Compound  Space group  Theory  Result
gallium bismide (GaBi)  Fm-3m, #225  r2SCAN+rVV10  formation energy 0.1 eV per atom
K2TeClF5  P21/c  r²SCAN  electron mass (along a) 1.3 m_e; electron mass (along b) 3.0 m_e; electron mass (normal to the ab plane) 9.8 m_e